Calculated properties

GFN1-xTB (tight binding) predicts that Ga3AlAs4 in P-4m2 (-1% biaxial strain in the (001) plane) has a volume of 23.2 Å³ per atom.